Formula & Space group & Functional & Remark & Result \\
\hline
orthorhombic HfTa3Ni2 & Fmm2 & r2SCAN meta-GGA & - & maximum ρλ over the transport axes 13.5 ×10⁻¹⁶ Ω m² \\
Ca5SbP2 & I4/mcm & r2SCAN+rVV10 shifted to the HSE06 gap & - & n⊥c (λ = 589 nm) 3.21; n (E ∥ c, λ = 589 nm) 3.36 \\
trigonal SbB2O4F & P32 & r2SCAN meta-GGA & - & effective mass of conduction electrons within the a–b plane 3.2 m₀; effective mass of electrons along the crystallographic c axis 2.1 m₀ \\
Ba3Cu3Sc3InO12 & I222 & r2SCAN+U & - & average Bader volume per Ba atom 23.4 Å3; average Bader volume per Cu atom 10.7 Å3; average Bader volume per Sc atom 8.2 Å3; average Bader volume per In atom 11.1 Å3; average Bader volume per O atom 13.7 Å3 \\
monoclinic La6Ni2Ru & P21/c & r2SCAN meta-GGA & - & number of 5d electrons per lanthanum atom in filled states 2.2; normalized first moment of the occupied La 5d projected density of states about EF -1.56 eV; number of 4f electrons per lanthanum atom in filled states 0.2; normalized first moment of the occupied La 4f projected density of states about EF -1.53 eV; number of 3d electrons per nickel atom in filled states 8.9; normalized first moment of the occupied Ni 3d projected density of states about EF -1.90 eV \\
Hf4Pd15Au & P4/mmm & r2SCAN meta-GGA & - & interband contribution to ε2 at 0.5 eV 20; interband contribution to ε2 at 0.75 eV 19; interband contribution to ε2 at 1 eV 16; interband contribution to ε2 at 1.25 eV 17; interband contribution to ε2 at 1.5 eV 17; interband contribution to ε2 at 2 eV 29 \\
tetragonal SrAg2GaGe & I4mm & r2SCAN meta-GGA & - & modulus of rigidity (G) 29.9 GPa; tensile modulus 77.9 GPa; Poisson ratio (ν) 0.30; crystallographic density Dx 6.86 g cm⁻³; bulk modulus B 66.0 GPa; universal anisotropy index A^U 0.54 \\
tetragonal CoPt8 & I4/mmm & r2SCAN meta-GGA & - & net magnetization 0.48 μB/atom \\
monoclinic NaPuBr4 & C2/m & r2SCAN+rVV10 & - & energy above the convex hull 44 meV/atom; atomization energy per atom 3.64 eV/atom; crystallographic density Dx 4.94 g cm⁻³; formation energy per atom including spin-orbit coupling -1.826 eV/atom \\
tetragonal KNaAmNbO5 & P4/nmm & r2SCAN shifted to the HSE06 gap & - & photon energy hν at the 1 per micron onset of direct absorption 3.75 eV; computed blueshift of the absorption onset from the bandgap 0.11 eV; photon energy hν at the 10 per micron onset of direct absorption 5.20 eV; α_dir(589 nm) 0.00 per μm; ideal solar cell efficiency η (thickness L = 0.5 μm, direct absorption) 0.3 % \\
Rb3Pb2Br5Cl2 & I4/mmm & r2SCAN+rVV10 & - & computed smallest direct gap including spin–orbit coupling (SOC) 1.38 eV \\
monoclinic Cs3SiS3 & C2/m & r2SCAN+rVV10 & - & average Bader volume per Cs atom 38.2 Å3; average Bader volume per Si atom 9.6 Å3; average Bader volume per S atom 36.5 Å3 \\
cubic Nb3Ga2N & P4132 & r2SCAN meta-GGA & - & computed band gap 0.00 eV \\
tetragonal YCuSbO & P4/nmm & r2SCAN meta-GGA & - & Fermi-level DOS including spin-orbit effects 0.20 per eV per atom \\
orthorhombic Ta5Si & Cmmm & r2SCAN meta-GGA & - & average volume per atom 17.2 Å³ per atom \\
monoclinic Pd5Te6 & C2/m & r2SCAN meta-GGA & metallic, and in good metals electrons carry most of the heat & κel at 300 K from the Wiedemann–Franz relation 11 W m⁻¹ K⁻¹; B/G 3.28; longitudinal sound velocity vL 3.21 km s⁻¹; shear-wave speed cs 1.50 km s⁻¹; average sound speed v_avg 1.68 km s⁻¹; TD 174 K; minimum lattice contribution to the thermal conductivity 0.42 W m⁻¹ K⁻¹ \\
tetragonal AlNbVO6 & P42nm & HSE06 hybrid DFT & - & largest absolute integrated magnetization in any V atomic sphere 0.81 Bohr magnetons \\
orthorhombic C16H8S3 & Pmn21 & r2SCAN+rVV10 & - & m*h,∥c 1.0 m₀; hole effective mass along a 9.9 m₀; hole effective mass along b 19 m₀ \\
triclinic Cr5O2(PO4)2 & P-1 & r2SCAN+U & - & mean-field transition temperature TMF 614 K; Curie-Weiss temperature θCW -379 K; bandwidth of spin-wave excitations 78 meV; highest magnon speed 7.8 km s⁻¹ \\
C2H2N6 & P21/c & HSE06 hybrid DFT & - & computed smallest direct gap 4.57 eV; computed electronic band gap Eg with SOC included 4.46 eV \\
rhombohedral KTlO2 & R-3m & r2SCAN meta-GGA & - & electron band mass 0.33 m₀ \\
tetragonal Sr4InS5 & I4 & r2SCAN+rVV10 & - & mean Bader charge on strontium atoms 1.52 e; mean Bader charge on indium atoms 0.97 e; mean Bader charge on sulfur atoms -1.41 e \\
monoclinic Sr2EuTeO6 & P21/c & r2SCAN meta-GGA & - & minimum tellurium–oxygen bond distance d_min 1.96 Å; minimum europium–oxygen bond distance d_min 2.38 Å; minimum strontium–oxygen bond distance d_min 2.52 Å \\
tetragonal SmTl & P4/mmm & r2SCAN meta-GGA & - & Fermi-level density of states 0.58 per eV per atom \\